Simulation summary

- orthorhombic N2ScY (space group Pmmm), V_{N}^0 defect (next to 2 Sc and 4 Y), 24 atoms per supercell, pure elements as reference: MACE-MPA-0+D3(BJ) (machine-learned potential) formation energy 3.47 eV
- orthorhombic Co4Ir2MoTa (space group Amm2), V_{Ta}^0 defect, 32 atoms per supercell, pure elements as reference: PET-OMat-S (machine-learned potential) formation energy 4.07 eV
- tetragonal GaNiSc2 (space group P4/mmm), V_{Ga}^0 defect, 32 atoms per supercell, pure elements as reference: PET-OMat-S (machine-learned potential) formation energy 1.70 eV
- trigonal Cd5S5TeZn (space group P3m1), Zn_{i}^0 defect, 36 atoms per supercell, pure elements as reference: hybrid DFT (HSE06) (remark: doubtful: it includes the strain energy of another functional's geometry) formation energy 1.85 eV
- orthorhombic ordered Ga0.4Al0.6P0.6Sb0.4 (space group Imm2), Ga_{P}^0 defect (next to 4 Al), 30 atoms per supercell, pure elements as reference: DFT (r2SCAN) formation energy 2.90 eV
- monoclinic As3Ba2Cd2 (space group C2/m), V_{As}^0 defect (7-fold site), 42 atoms per supercell, pure elements as reference: hybrid DFT (HSE06) (remark: doubtful: it includes the strain energy of another functional's geometry) formation energy 2.73 eV
- Y2Au2In (space group P4/mbm), neutral Y interstitial, 30-atom cell, from the pure elements: DFT (r2SCAN) formation energy 1.41 eV
- hexagonal ordered W0.75Mo0.25S0.5Se1.5 (space group P-6m2), S_{i}^0 defect, 36 atoms per supercell, pure elements as reference: rVV10 formation energy 1.34 eV
- trigonal Cu2PtC6N8H6 (space group P-3m1), C_{Cu}^0 defect, 69 atoms per supercell, pure elements as reference: SevenNet-0 (machine-learned potential) (remark: doubtful: it includes the strain energy of another functional's geometry) formation energy 7.95 eV
- tetragonal BaN2Ti (space group P4/nmm), V_{Ti}^0 defect, 32 atoms per supercell, pure elements as reference: DFT (r2SCAN) formation energy 10.54 eV
- cubic AsNaSr (space group F-43m), Li_{i}^0 defect, 24 atoms per supercell, pure elements as reference: AM05 (remark: doubtful: it includes the strain energy of another functional's geometry) formation energy 0.76 eV
- tetragonal AgLa2P4Pd3 (space group P-4m2), Pd_{Ag}^0 defect, 40 atoms per supercell, pure elements as reference: DFT (r2SCAN) formation energy -1.05 eV
- tetragonal Ag2Au9Pd (space group P4/mmm), V_{Ag}^0 defect, 24 atoms per supercell, pure elements as reference: DFT (PBEsol) formation energy 0.81 eV
- rhombohedral Ga4Mn3 (space group R-3m), V_{Mn}^0 defect (14-fold site), 28-atom supercell, Ga-rich conditions: DFT (r2SCAN) (remark: doubtful) formation energy 0.37 eV
- Ba3SnN (space group P63/mmc), neutral N vacancy, 30-atom cell, from the pure elements: r²SCAN+rVV10 formation energy 0.35 eV
- cubic Cu7Ir (space group Fm-3m), V_{Ir}^0 defect, 32-atom supercell, Cu-rich conditions: DFT (r2SCAN) formation energy 1.89 eV
- trigonal GaIn2PSb2 (space group P3m1), Ga_{P}^0 defect, 24 atoms per supercell, pure elements as reference: DFT (r2SCAN) formation energy 1.59 eV
- SnGeIn4Se8 (space group R3m), neutral Se vacancy (next to 3 In and 1 Sn), 28-atom cell, from the pure elements: AM05 (remark: doubtful: it includes the strain energy of another functional's geometry) formation energy 0.72 eV
- monoclinic GaIn5P4Sb2 (space group Cm), Sb_{In}^0 defect (site 3 of 5), 36 atoms per supercell, pure elements as reference: hybrid DFT (HSE06) (remark: doubtful: it includes the strain energy of another functional's geometry) formation energy 2.06 eV
- Ga5AlAs3Sb3 (space group Cm), neutral Ga vacancy (site 4 of 5), 36-atom cell, from the pure elements: DFT (r2SCAN) formation energy 3.11 eV
- monoclinic Al2As2In3N3 (space group Cm), F_{i}^0 defect, 30 atoms per supercell, pure elements as reference: OFR2 (remark: doubtful: it includes the strain energy of another functional's geometry) formation energy -2.62 eV
- monoclinic S2SbTe3Y6 (space group C2/m), V_{Te}^0 defect (site 1 of 2), 36 atoms per supercell, pure elements as reference: r²SCAN+SOC (remark: doubtful: it includes the strain energy of another functional's geometry) formation energy 3.87 eV
- tetragonal Au2InZn2 (space group I4/mmm), Au_{Zn}^0 defect, 25 atoms per supercell, pure elements as reference: DFT (r2SCAN) formation energy 0.22 eV
- hexagonal Ga3Rh2RuSc3 (space group P-62m), V_{Ga}^0 defect, 27 atoms per supercell, pure elements as reference: PET-OMat-S (machine-learned potential) formation energy 2.17 eV
- rhombohedral ordered Ga0.25Al0.75As (space group R3m), V_{Al}^0 defect (site 3 of 3), biaxially strained by -2% in the (0001) plane ({111} in cubic notation), cell of 32 atoms, elemental reference states: PET-OMat-S (machine-learned potential) formation energy 3.29 eV
- monoclinic PtS3SeSn (space group Cm), Sn_{Pt}^0 defect, 36 atoms per supercell, pure elements as reference: N12 (remark: doubtful: it includes the strain energy of another functional's geometry) formation energy -0.28 eV
- Ag4CuIn (space group P3m1), neutral In vacancy, 24-atom cell, from the pure elements: PET-OMat-S (machine-learned potential) formation energy -0.43 eV
- rhombohedral C3Cr2Hf2 (space group R3m), V_{C}^0 defect (next to 3 Cr), 28 atoms per supercell, pure elements as reference: DFT (PBEsol) formation energy 1.33 eV
- tetragonal Al8Au4CaSi (space group P4mm), V_{Au}^0 defect (site 1 of 4), 28 atoms per supercell, pure elements as reference: SevenNet-0 (machine-learned potential) formation energy 1.98 eV
- monoclinic ordered Ga0.875Al0.125P0.875As0.125 (space group Cm), V_{P}^0 defect (site 5 of 7), 32 atoms per supercell, pure elements as reference: DFT (r2SCAN) formation energy 3.61 eV
- rhombohedral CuGePSe (space group R3m), Se_{Cu}^0 defect, 28 atoms per supercell, pure elements as reference: DFT (r2SCAN) formation energy 2.68 eV
- monoclinic ordered Sn0.375Ge0.4375Si0.1875 (space group Pm), Ge_{Sn}^0 defect (site 3 of 6), 32 atoms per supercell, pure elements as reference: SCAN (remark: doubtful: it includes the strain energy of another functional's geometry) formation energy -0.29 eV